DFT (r2SCAN) gives Cs₂TiO₃ (cesium metatitanate) in Cmce a shear modulus of 14 GPa and a Young's modulus of 37 GPa.

DFT (r2SCAN) gives Mo₄ReSi₃ in I4/mcm a shear modulus of 122 GPa and a Young's modulus of 318 GPa.

DFT (r2SCAN) predicts that AlSiPN₄ in P2₁/m has a shear modulus of 109 GPa and a Young's modulus of 281 GPa.

r2SCAN+U gives Ta₂V₄O₉ in C2/c a shear modulus of 78 GPa and a Young's modulus of 203 GPa.

DFT (r2SCAN) gives K8LiTe in R3m a shear modulus of 2 GPa and a Young's modulus of 6 GPa.

r2SCAN+rVV10 predicts that Ag₄Pd₄Au₂Po₄Te₇ in R3̄m has a shear modulus of 13 GPa and a Young's modulus of 36 GPa.

DFT (r2SCAN) predicts that ordered Cd₀.₅Zn₀.₅Sb₀.₅As₀.₅ in P2₁/c has a shear modulus of 30 GPa and a Young's modulus of 76 GPa.

DFT (r2SCAN) predicts that PbZnO₂ in Pbca has a shear modulus of 29 GPa and a Young's modulus of 74 GPa.

DFT (PBEsol) predicts that ScNbN in P4/mmm has a shear modulus of 91 GPa and a Young's modulus of 235 GPa.

DFT (r2SCAN) predicts that Mg₂Pt₃O₈ in R3m has a shear modulus of 51 GPa and a Young's modulus of 134 GPa.

r2SCAN+U gives Ba₄SrFeOs₂O₁₂ in P4 a shear modulus of 59 GPa and a Young's modulus of 150 GPa.

DFT (r2SCAN) predicts that BaLu₂O₄ in Pnma has a shear modulus of 71 GPa and a Young's modulus of 181 GPa.

DFT (r2SCAN) predicts that FePdAs in P2₁/m has a shear modulus of 32 GPa and a Young's modulus of 89 GPa.

r2SCAN+rVV10 gives Ga₄Hf₄N₄S₃ in P3̄m1 a shear modulus of 35 GPa and a Young's modulus of 96 GPa.

r2SCAN+U predicts that CuPd₄O₅ in C2/c has a shear modulus of 40 GPa and a Young's modulus of 112 GPa.

DFT (r2SCAN) gives Fe₃Cu₃Zn₂ in P4/mmm a shear modulus of 44 GPa and a Young's modulus of 119 GPa.

DFT (r2SCAN) predicts that Lu₂Ta₃N₄ in I4/mmm has a shear modulus of 118 GPa and a Young's modulus of 305 GPa.

DFT-LDA gives Mg2RhIrIn2 in P42/nnm a shear modulus of 57 GPa and a Young's modulus of 147 GPa.

r2SCAN+rVV10 gives Li3Mg2Cu3Ge2Si in Imm2 a shear modulus of 46 GPa and a Young's modulus of 114 GPa.

DFT (PBEsol) gives InSnS₂ in R3̄m a shear modulus of 20 GPa and a Young's modulus of 55 GPa.

r2SCAN+rVV10 gives Ga2Al3Sb3Te3 in P1 a shear modulus of 26 GPa and a Young's modulus of 64 GPa.

DFT (r2SCAN) predicts that Lu2MgTiO6 in P21/c has a shear modulus of 99 GPa and a Young's modulus of 251 GPa.

r2SCAN+rVV10 gives Ba₆IrO₂ in C2/c a shear modulus of 6 GPa and a Young's modulus of 15 GPa.

r2SCAN+U predicts that Hf₃V₄O₁₆ in P1̄ (ISPIN = 1) has a shear modulus of 57.8 GPa and a Young's modulus of 154 GPa.